Calculated properties

GGA-PBEsol predicts that tetragonal AgRhCo₄Al₆ in I4/mmm has a longitudinal wave velocity of the polycrystalline aggregate of 6.737 km s⁻¹, a polycrystalline transverse sound velocity of 3.773 km s⁻¹ and a Debye temperature derived from elastic moduli of 541.6 K.
optB88-vdW gives Nb5Mn in P4/mmm a calculated E_gap of 0.00 eV.
HSE predicts that rhombohedral V₂IrC in R3m (remark: without LO-TO splitting) has a highest Γ-point phonon frequency of 756 cm⁻¹.
SG4 gives NbWB2 in Pmc21 a DOS within ~0.2 eV of E_F of 0.372 states/eV per atom.